Computed values

RPBE//r2SCAN+rVV10 gives the reaction AlMe3 → AlMe2* + Me* (dissociative adsorption) on bare MgO(100) (1.41 nm² cell) (remark: r2SCAN+rVV10 missed its lab check on barriers) an activation barrier relative to the adsorbed state of 1.98 eV, an apparent activation energy (TS relative to the separated reactants) of 1.33 eV and a backward reaction barrier of 0.13 eV.
HSE06-D3(BJ)//r2SCAN+rVV10 gives the reaction Ga(C2H5)2* → GaC2H5* + H* + C2H4(g) (β-hydride elimination; the group's β H atom goes to a surface Ga atom that is three or more bonds from its site) at two bonded surface atoms (Ga-H and Sb-Ga(C2H5)2) on otherwise uncovered (110) surface of GaSb (lateral cell area of 1.58 nm²) (remark: not checked against measurements) an activation barrier of 1.52 eV, a reverse barrier from the adsorbed products of 0.53 eV and an overall barrier height, largest energy difference between any state and a later, higher one, counting desorption of 1.64 eV.
r2SCAN+rVV10 predicts that the etch step (*Ge)(*GeF)GeF2 + F(g) → (*GeF)GeF3 + *Ge• (F• breaking the Ge-Ge back bond; once the site has reacted with 1 F2) on F-terminated Ge(110) with one F per top-layer Ge atom (A = 1.36 nm² per surface cell) (remark: this method missed its lab check on barriers; no saddle was found; semilocal DFT tends to lower or remove radicals' barriers) has a forward activation energy, relative to the initial state (IS) of 0.00 eV.
r2SCAN+rVV10 predicts that the etch step (*O)2SiF2 + ClF3(g) → (*O)SiF3 + *OClF2 (ClF3 breaking the Si-O back bond) on OH-terminated α-quartz SiO2(0001) (geminal silanols, 9.7 OH/nm²) (1.44 nm² slab model) (remark: this method missed its lab check on barriers; a lower path may exist) has an activation barrier relative to the adsorbed reactants of 1.42 eV, an E(TS) − E(separated reactants) of 0.78 eV, a ΔE‡_rev of 0.51 eV and an overall activation energy (maximum energy increase from any state to any subsequent state) of 1.42 eV.
HSE06-D3(BJ)//r2SCAN+rVV10 gives the etch step (*Si)2(*SiCl)SiCl → the surface without it + SiCl2(g) (SiCl2 leaving, with its neighbour's Cl; doped with As; As in place of a subsurface Si, two bonds from the site) on Si(100)-(2×1):Cl with one Cl per dimer atom (1.18 nm² slab model) (remark: r2SCAN+rVV10 missed its lab check on barriers; a state is metallic, and so sensitive to the k-mesh; for the first to leave a perfect terrace; for very heavy doping, and the dopant's effect is uncertain by about 0.1 eV; its electronic state is in doubt; the products lie above the transition state; the saddle covers only part of the step) an energy barrier of 1.79 eV and an overall activation barrier including desorption (largest uphill energy difference from any state to a later one) of 5.12 eV.
RPBE//r2SCAN+rVV10 gives the etch step (*Si)SiH3 + *Ge-H → *Si-*Ge + SiH4(g) (SiH4 leaving, with a neighbour's H; once the site has reacted with 2 H2) on Si0.5Ge0.5(100)-(2×1), with one H on each dimer atom (at the Si that starts bonded to H at 1.48, H at 1.49, H at 1.49 and Si at 2.35 Å, whose 2.35 Å bond breaks, 1.22 nm² cell) (remark: r2SCAN+rVV10 missed its lab check on barriers; a lower path may exist; one random arrangement of the alloy) an energy barrier of 1.79 eV and an overall activation barrier including desorption (largest uphill energy difference from any state to a later one) of 1.79 eV.
rev-vdW-DF2//r2SCAN+rVV10 gives the ligand transfer O* + CF4 → O-CF3* + F*, which hands F to a top Al atom (originally bonded to 3 O) on bare amorphous Al2O3 (1.11 nm² cell) (remark: not checked against measurements; one patch of a glass that a learned potential made) an activation barrier relative to the adsorbed state of 1.33 eV, an energy of the transition state relative to the isolated reactants of 1.12 eV, a backward reaction barrier of 3.37 eV and an overall energy barrier (largest energy rise from any state to any later state) of 1.33 eV.
r2SCAN+rVV10 gives the etch step (*N)2(*NH)SiCl + HCl(g) → (*N)(*NH)SiCl2 + *NH (HCl breaking the Si-N back bond (to *N)) on β-Si3N4(0001) with 6.0 Cl and 6.0 NH per nm² (1.50 nm² cell) (remark: this method missed its lab check on barriers; a higher saddle may lie on the way; the saddle covers only a later part of the step; the saddle may be that of another motion) an activation barrier relative to the adsorbed reactants of 2.74 eV and an E(TS) − E(separated reactants) of 2.57 eV.